| Formula | Space group | System | Method | Remark | Result |
|---|---|---|---|---|---|
| (0 1 0) SnGe₂SeTe₂ surface | P3m1 | 8.5 Å thick | DFT (r2SCAN) | doubtful: it includes the strain energy of another functional's geometry | surface energy per unit area 0.26 J m⁻² |
| Ga₆PN₅ | P31m | - | DFT-PBEsol | - | direction-averaged hole mass m_h (harmonic mean) 0.395 m0; Voigt–Reuss–Hill shear modulus 90.75 GPa; Young's modulus (Voigt–Reuss–Hill average) 229.2 GPa; maximum zone-centre vibrational frequency of the computational cell 646.4 1/cm; E_mix (ref. GaN and GaP, both P63mc) 103.6 meV/atom; polycrystalline Poisson's ratio ν (Hill average) 0.263 |
| LiCrSi2O6 | C2/c | neutral Si-on-Cr antisite, 40-atom cell | DFT (r2SCAN) | - | calculated largest spacing between adjacent energy levels near the Fermi level 1.242 eV; calculated energy gap between occupied and unoccupied states 0.083 eV |
| PbMg₂I₃Br₃ | Pm | - | rVV10 | doubtful: it includes the strain energy of another functional's geometry | ΔH_f -1.39 eV/atom |